the gas-phase reaction InCl2(iPr-amd) → InCl2 + iPr-amd, iPr-amd: N,N'-diisopropylacetamidinato by a collision-limit estimate on CCSD(T)//PBE0-D3(BJ) (remark: not checked against measurements) → upper bound on log10(k∞/s⁻¹) at 200 °C -19.7, upper bound on log10(k∞/s⁻¹) at 300 °C -12.6, upper bound on log10(k∞/s⁻¹) at 400 °C -7.7
gas-phase reaction IrCp(vtms)(CO) → IrCp(CO) + SiMe3(vinyl), vtms: vinyltrimethylsilane by a collision-limit estimate on r2SCAN-D4//PBE0-D3(BJ) (remark: not checked against measurements; a ground state's spin is unsure) → upper bound on log10(k∞/s⁻¹) at 200 °C -6.6, upper bound on log10(k∞/s⁻¹) at 300 °C -1.7, upper bound on log10(k∞/s⁻¹) at 400 °C 1.6